Mg8CuAs6 in P31m, trigonal by r2SCAN meta-GGA -> exothermicity of the N2 uptake reaction 1.11 eV per molecule, N2 uptake by weight in the first reaction step 4.7 %